Calculated properties

| Formula | Symmetry | System | Theory | Remark | Formation energy [eV] |
|---|---|---|---|---|---|
| AuInCr4S8 | F-43m | neutral Au-on-Cr antisite, 28-atom cell, from the pure elements | PBEsol | - | 2.54 |
| CaMnOS | Cmc21, #36 | neutral interstitial Mn, 32-atom supercell, referenced to the pure elements | r2SCAN | not the ground state | 3.04 |
| Co6MoNi3Ti2 | R3m, #160 | neutral antisite Mo on the Co sublattice (next to 6 Co, 1 Mo, 2 Ni and 3 Ti), 36-atom supercell, referenced to the pure elements | LDA | doubtful: it includes the strain energy of another functional's geometry | 1.24 |
| AsClSe | C2/m, #12 | neutral antisite Cl on the Se sublattice, 36-atom supercell, referenced to the pure elements | r2SCAN+D3(BJ) | doubtful: it includes the strain energy of another functional's geometry | 0.17 |
| TaW3SSe7 | Pm | neutral Se vacancy (site 2 of 7), 24-atom cell, from the pure elements | rVV10 | - | 2.79 |
| Ag12InSn3 | P4/mmm, #123 | neutral Sn vacancy (site 1 of 2), 32-atom supercell, referenced to the pure elements | MACE-MPA-0 (machine-learned potential) | - | 0.77 |
| CaNi8 | I4/mmm, #139 | neutral H interstitial, 27-atom supercell, referenced to the pure elements | PET-OMat-S (machine-learned potential) | - | -0.24 |
| BaF6GaNa | P312, #149 | neutral H interstitial, 27-atom supercell, referenced to the pure elements | LDA | doubtful: it includes the strain energy of another functional's geometry | 2.24 |
| Fe4CoNi11 | C2/m | neutral Ni-on-Fe antisite (next to 1 Co and 11 Ni), 48-atom cell, from the pure elements | r2SCAN | - | 0.70 |
| Mg3Pt12Ag | P4/mmm | neutral Pt vacancy (site 2 of 5), 32-atom cell, from the pure elements | r2SCAN | - | 1.22 |
| Sb3Se4 | - | neutral Sb vacancy (site 1 of 2) in a sheet, 28-atom cell, Sb-rich | HSE06 | doubtful: it includes the strain energy of another functional's geometry | -1.29 |
| Co7Ge2PdSi2 | Pm, #6 | neutral Ge vacancy (site 2 of 2), 24-atom supercell, referenced to the pure elements | PET-OMat-S (machine-learned potential) | - | 2.40 |
| Si11C | Pmm2 | neutral Si vacancy (site 7 of 7), 48-atom cell, Si-rich | r2SCAN | doubtful | 1.70 |
| Ba2AuO2Cl | R-3m | neutral Au vacancy, 42-atom cell, from the pure elements | LDA | doubtful: it includes the strain energy of another functional's geometry | 1.85 |
| ordered GaP0.875As0.125 | P1, #1 | neutral Ga vacancy (site 5 of 8), 32-atom supercell, referenced to the pure elements | PBEsol | - | 4.25 |
| CdCl2 | - | neutral Cl vacancy in a sheet, Cl-rich case, periodic cell with 36 atoms | PET-OMat-S (machine-learned potential) | - | 2.88 |